Simulation summary

Calculations on polar o-Hf$_{0.5}$Zr$_{0.5}$O$_2$ with 6.25% of the cations replaced by Ti ((111) film, +1% biaxial strain, one Hf$_{15}$Zr$_{15}$Ti$_2$O$_{64}$ SQS) with r²SCAN+rVV10 yield an average Born effective charge of Ti of 5.28 e, an average Born effective charge of Hf of 5.27 e, an average Born effective charge of Zr of 5.35 e and an average Born effective charge of O of -2.65 e.